Simulation summary

We ran r2SCAN on cuprous phosphate (Cu3PO4) in #15 and found that its net magnetic moment is 0.00 μB per atom. When the (110) surface of B2 AuZn in Pm-3m is calculated with r2SCAN, the surface energy is 0.90 J/m².